Computed values

α-cristobalite SiO2(101) with 4.9 single silanols per nm², reaction O-V(NEtMe)3* → O-V(NEtMe)(NMeCHMe)* + HNEtMe (hydrogen transfer between ligands; following O-H* + V(NEtMe)4 → O-V(NEtMe)3* + HNEtMe; the grafted V is bonded to one O of the surface), 1.63 nm² cell
functional: transition-state theory on HSE06-D3(BJ)//r²SCAN+rVV10
remark: not checked against measurements
log10 of the rate constant of crossing the barrier in s⁻¹ (100 °C): -9.1
log10 of the rate constant of crossing the barrier in s⁻¹ (200 °C): -4.5
log10 of the rate constant of crossing the barrier in s⁻¹ (300 °C): -1.5
log10 of the rate constant of crossing the barrier in s⁻¹ (400 °C): 0.6